Task: estimate the HSE06 + spin-orbit coupling result for hole carriers in zinc beryllium sulfide ZnBeS2 (No. 115).
Answer: thermopower S with 1e+18 carriers/cm³ at 300 K 517 μV K⁻¹, thermopower S with 1e+19 carriers/cm³ at 300 K 324 μV K⁻¹, thermopower S with 1e+20 carriers/cm³ at 300 K 155 μV K⁻¹ and thermopower S with 1e+21 carriers/cm³ at 300 K 53 μV K⁻¹

Task: estimate the r²SCAN + spin-orbit coupling result for n-type conduction in calcium gold fluoride CaAu2F8 (No. 97).
Answer: thermopower S with 1e+18 carriers/cm³ at 300 K -697 μV K⁻¹, thermopower S with 1e+19 carriers/cm³ at 300 K -499 μV K⁻¹, thermopower S with 1e+20 carriers/cm³ at 300 K -303 μV K⁻¹ and thermopower S with 1e+21 carriers/cm³ at 300 K -130 μV K⁻¹

Task: estimate the r²SCAN + spin-orbit coupling result for n-type conduction in vanadium oxide V2O5 (No. 62).
Answer: thermopower S with 1e+18 carriers/cm³ at 300 K -685 μV K⁻¹, thermopower S with 1e+19 carriers/cm³ at 300 K -487 μV K⁻¹, thermopower S with 1e+20 carriers/cm³ at 300 K -292 μV K⁻¹ and thermopower S with 1e+21 carriers/cm³ at 300 K -115 μV K⁻¹

Q: What does HSE06 + spin-orbit coupling give for electrons in Ba2SnS3F2 (Pnma)?
A: The thermopower S with 1e+18 carriers/cm³ at 300 K is -490 μV K⁻¹, the thermopower S with 1e+19 carriers/cm³ at 300 K is -296 μV K⁻¹, the thermopower S with 1e+20 carriers/cm³ at 300 K is -133 μV K⁻¹ and the thermopower S with 1e+21 carriers/cm³ at 300 K is -21 μV K⁻¹.

Task: estimate the HSE06 + spin-orbit coupling result for hole carriers in gold gallium oxide AuGaO2 (No. 166).
Answer: thermopower S with 1e+18 carriers/cm³ at 300 K 567 μV K⁻¹, thermopower S with 1e+19 carriers/cm³ at 300 K 370 μV K⁻¹, thermopower S with 1e+20 carriers/cm³ at 300 K 185 μV K⁻¹ and thermopower S with 1e+21 carriers/cm³ at 300 K 65 μV K⁻¹

Task: estimate the HSE06 + spin-orbit coupling result for n-type conduction in lead zirconium oxide PbZr3O7 (No. 11).
Answer: thermopower S with 1e+18 carriers/cm³ at 300 K -525 μV K⁻¹, thermopower S with 1e+19 carriers/cm³ at 300 K -329 μV K⁻¹, thermopower S with 1e+20 carriers/cm³ at 300 K -150 μV K⁻¹ and thermopower S with 1e+21 carriers/cm³ at 300 K -28 μV K⁻¹

Task: estimate the r²SCAN + spin-orbit coupling result for n-type conduction in indium fluoride In2F3 (No. 12).
Answer: thermopower S with 1e+18 carriers/cm³ at 300 K -442 μV K⁻¹, thermopower S with 1e+19 carriers/cm³ at 300 K -249 μV K⁻¹, thermopower S with 1e+20 carriers/cm³ at 300 K -90 μV K⁻¹ and thermopower S with 1e+21 carriers/cm³ at 300 K -24 μV K⁻¹

Q: What does HSE06 + spin-orbit coupling give for hole carriers in CdSnAsP (No. 9)?
A: The thermopower S with 1e+18 carriers/cm³ at 300 K is 389 μV K⁻¹, the thermopower S with 1e+19 carriers/cm³ at 300 K is 221 μV K⁻¹, the thermopower S with 1e+20 carriers/cm³ at 300 K is 112 μV K⁻¹ and the thermopower S with 1e+21 carriers/cm³ at 300 K is 41 μV K⁻¹.

Task: estimate the HSE06 + spin-orbit coupling result for hole carriers in Rh2O3(II)-type Al2O3.
Answer: thermopower S with 1e+18 carriers/cm³ at 300 K 618 μV K⁻¹, thermopower S with 1e+19 carriers/cm³ at 300 K 422 μV K⁻¹, thermopower S with 1e+20 carriers/cm³ at 300 K 237 μV K⁻¹ and thermopower S with 1e+21 carriers/cm³ at 300 K 115 μV K⁻¹

Q: What does HSE06 + spin-orbit coupling give for holes in α-TeO2 (P41212)?
A: The thermopower S with 1e+18 carriers/cm³ at 300 K is 718 μV K⁻¹, the thermopower S with 1e+19 carriers/cm³ at 300 K is 520 μV K⁻¹, the thermopower S with 1e+20 carriers/cm³ at 300 K is 323 μV K⁻¹ and the thermopower S with 1e+21 carriers/cm³ at 300 K is 137 μV K⁻¹.

Task: estimate the HSE06 + spin-orbit coupling result for electrons in BaSrAuP (F-43m).
Answer: thermopower S with 1e+18 carriers/cm³ at 300 K -476 μV K⁻¹, thermopower S with 1e+19 carriers/cm³ at 300 K -281 μV K⁻¹, thermopower S with 1e+20 carriers/cm³ at 300 K -112 μV K⁻¹ and thermopower S with 1e+21 carriers/cm³ at 300 K -33 μV K⁻¹

Q: What does r²SCAN + spin-orbit coupling give for n-type conduction in calcium molybdenum oxide CaMo2O7 (No. 4) (remark: The electrons are so heavy that they may hop rather than move in bands, which the calculation assumes)?
A: The thermopower S with 1e+18 carriers/cm³ at 300 K is -741 μV K⁻¹, the thermopower S with 1e+19 carriers/cm³ at 300 K is -542 μV K⁻¹, the thermopower S with 1e+20 carriers/cm³ at 300 K is -345 μV K⁻¹ and the thermopower S with 1e+21 carriers/cm³ at 300 K is -153 μV K⁻¹.